HfSSe [P3m1, No. 156], isolated sheet, 3 monolayers by HSE06@PBE => electron affinity 4.71 eV
lautite (CuAsS) [Pnma, No. 62], (100) surface plane, film 11.3 angstroms in thickness by BLYP => electron affinity 3.87 eV
α-cristobalite SiO2 [P41212], (001) surface, 8.8 Å film by vdW-DF-cx => electron affinity 4.65 eV; vs measured: SiO2 (amorphous): electron affinity 0.9 eV (300 K, approximate)
rocksalt KF (001) surface, film 8.1 angstroms in thickness by TPSS => electron affinity 0.66 eV